Simulation summary

With r²SCAN+rVV10, we obtain for a two-dimensional structure of triclinic Cl3 H1 Mn1 in P-1, #2 (1 monolayer) (remark: not the ground state) a cleavage energy of 0.14 J/m².
Calculations on YCu3Al2 in P6/mmm with HSE06 yield a density of states N(E) averaged over approximately E_F ± 0.4 eV of 0.374 states/eV per atom.
Calculations on the (100) surface of MnPd4Cu4 in I4/mmm (7.9 Å film) with HSE06 (remark: doubtful: it includes the strain energy of another functional's geometry) yield a γ_surf of 1.70 J/m².
With vdW-DF3-opt2, we obtain for the (100) surface of Ti2PtNi2 in P4/mbm (13.4 Å film) a density of states N(E) averaged over approximately E_F ± 0.2 eV of 0.734 states/eV per atom.
With MACE-MPA-0 (machine-learned potential), we obtain for a neutral Ni monovacancy (V(Ni)) (site 1 of 3) in tetragonal Au1 La2 Ni4 Sb3 in P-4m2, #115 (pure-element reservoirs, 30-atom supercell) a formation energy E_f of 0.38 eV.
Calculations on orthorhombic F4 Ni1 Sr1 (010) in Cmc21, #36 (7.2 Å thin film) with r2SCAN (remark: not the ground state) yield a largest single-site spin moment (m_max) of 1.749 μ_B.
Calculations on trigonal Pb1 Se2 Sn2 Te1 in P3m1, #156 with r2SCAN yield a mean atomic volume of 29.9 A^3/atom.
Calculations on rhombohedral Co6 Nb5 Ta2 (10-11) in R-3m, #166 (4.2 Å thin film) with PBEsol yield a γ_surf of 3.13 J/m².
With HSE06, we obtain for chalcocyanite (CuSO4) (remark: not the ground state) a calculated E_LUMO − E_HOMO of 3.457 eV and a largest single-site spin moment (m_max) of 0.806 μ_B. In the lab, CuSO4 (Pnma) shows an ordered moment of 0.8 μB (CuSO4 type, for Cu, neutron diffraction).
With PBEsol, we obtain for monoclinic ordered CuIn0.5Al0.5SSe (100) in C2, #5 (5.5 Å thin film) a calculated bandgap of 1.25 eV.
With r²SCAN+SOC, we obtain for Li2CuSn2 in I41/amd a mean atomic volume of 18.8 A^3/atom.
With OFR2, we obtain for a neutral O monovacancy (V(O)) (next to 2 Sc) in trigonal Ba3 O9 Sc2 Zr1 in P-3m1, #164 (pure-element reservoirs, 30-atom supercell) (remark: doubtful: it includes the strain energy of another functional's geometry) a formation energy E_f of 0.03 eV.